| Compound | Space group | System | Theory | Remark | Result |
|---|---|---|---|---|---|
| BGaP2 | #160 | substitutional Cd impurity at the Ga site, 1/7 substitution | r2SCAN+D3(BJ) | - | substitution energy E_sub 2.01 eV |
| InGaSeTe | - | neutral Ga vacancy in a sheet, 36-atom cell | PBEsol | doubtful | work function 4.94 eV |
| As2BaCa2 | #36 | - | SevenNet-l3i5 (machine-learned potential) | - | Voigt–Reuss–Hill shear modulus 17.30 GPa; VRH Young's modulus 44.46 GPa |
| O3TlV | #57 | (010) face, thickness t = 21.9 Å | PBEsol | - | electron affinity 4.28 eV |
| C5Hf4NZr2 | #5 | - | r2SCAN | - | V/N 12.5 A^3/atom |
| C3Nb4 | #160 | (11-20) face, thickness t = 6.2 Å | PBEsol | - | electronic density of states near the Fermi level (within about 0.2 eV) 0.762 states/eV per atom |
| PdSi2Ti | #11 | (100) face, thickness t = 9.7 Å | PBEsol | - | surface energy 1.45 J/m^2 |
| C3NbTaTi | #6 | neutral O interstitial defect, supercell size: 24 atoms, reference: pure elements | PBEsol | - | E_form 2.08 eV |
| NbMoS4 | P-6m2 | V substituting for Nb, 1 in 4 | PBEsol | - | electronic density of states near the Fermi level (within about 0.4 eV) 0.374 states/eV per atom; total magnetic moment per cell 0.000 Bohr magnetons; largest on-site spin moment 0.000 Bohr magnetons |
| GePtZr | #216 | (110) face, thickness t = 8.7 Å | PBE | - | electron affinity 3.87 eV |
| InNa | #221 | - | LDA | - | electronic density of states near the Fermi level (within about 0.4 eV) 0.449 states/eV per atom; Voigt–Reuss–Hill shear modulus 8.96 GPa; VRH Young's modulus 24.50 GPa; polycrystalline Poisson's ratio ν (Hill average) 0.367 |
| Sb4S3Se3 | Pm | As substituting for Se (site 3 of 6), 8.33% As | r2SCAN+D3(BJ) | - | cell parameter a 11.20 Å; b 3.905 Å; unit-cell parameter c 11.87 Å; mean distance between the dopant and its 3 nearest neighbours 2.703 Å; volumetric strain based on volume per atom -0.499 % |